Calculated properties

Ge4P5N3 in R3, no. 146 by DFT-r2SCAN (remark: doubtful: the cell and its end members may not have kept one structure) → ΔE_mix vs. Pa-3 GeN2 and Pa-3 GeP2 155.5 meV/atom